Calculated properties

[DFT (r2SCAN)] Li3Ni3Sn2 (R3m, No. 160): NN Ni–Sn separation = 2.53 angstrom, NN Li–Ni separation = 2.55 angstrom, shortest Li–Li bond length = 2.60 angstrom
[DFT (r2SCAN)] Cs2MoC2O4S5 (Pna2_1, No. 33): NN C–O separation = 1.23 angstrom, NN Mo–O separation = 1.69 angstrom, NN C–S separation = 1.72 angstrom, shortest S–S bond length = 2.06 angstrom, NN Cs–O separation = 3.08 angstrom
[DFT (r2SCAN)] LaY2N3 (C2/m, No. 12): NN Y–N separation = 2.44 angstrom, NN La–N separation = 2.58 angstrom
[r2SCAN+U] YCrF6 (Fm-3m): NN Cr–F separation = 1.91 angstrom, NN Y–F separation = 2.17 angstrom
[DFT (r2SCAN)] Ca3Rh6As5 (Pmmn, No. 59): NN Rh–As separation = 2.39 angstrom, NN Ca–As separation = 2.97 angstrom
[r2SCAN+rVV10] Na3Ac2PuSe6 (C2/m, No. 12): NN Pu–Se separation = 2.96 angstrom, NN Na–Se separation = 3.04 angstrom, NN Ac–Se separation = 3.08 angstrom
[r2SCAN+rVV10] Tl3U3TiS8 (R-3m, No. 166): NN Ti–S separation = 2.59 angstrom, NN U–S separation = 2.74 angstrom, NN Tl–S separation = 3.18 angstrom
[DFT (r2SCAN)] Au4AlSn (C2/m): NN Au–Al separation = 2.64 angstrom, NN Au–Sn separation = 2.88 angstrom
[DFT (r2SCAN)] Ta14Pt (P4_2/mnm, No. 136): shortest Ta–Ta bond length = 2.62 angstrom, NN Ta–Pt separation = 2.70 angstrom
[DFT (r2SCAN)] Na3US4 (Cmmm): NN U–S separation = 2.53 angstrom, NN Na–S separation = 2.80 angstrom
[DFT (r2SCAN)] ScRuPdAl (F-43m, No. 216): NN Ru–Al separation = 2.70 angstrom, NN Sc–Pd separation = 2.70 angstrom, NN Sc–Ru separation = 2.70 angstrom
[DFT (r2SCAN)] Ba2PdZn2 (C2/m, No. 12): NN Pd–Zn separation = 2.59 angstrom, NN Ba–Zn separation = 3.34 angstrom, NN Ba–Pd separation = 3.36 angstrom
[DFT (r2SCAN)] Sc2Co3Ga (R-3m): shortest Co–Co bond length = 2.46 angstrom, NN Co–Ga separation = 2.52 angstrom, NN Sc–Co separation = 2.87 angstrom
[r2SCAN+rVV10] Ag2SnCl6 (R-3, No. 148): NN Sn–Cl separation = 2.46 angstrom, NN Ag–Cl separation = 2.64 angstrom
[DFT (r2SCAN)] Nb2Mo3 (P4/mmm, No. 123): shortest Mo–Mo bond length = 2.74 angstrom, NN Nb–Mo separation = 2.77 angstrom
[r2SCAN+rVV10] Eu2CdP2 (Cmc21): NN Cd–P separation = 2.59 angstrom, NN Eu–P separation = 2.89 angstrom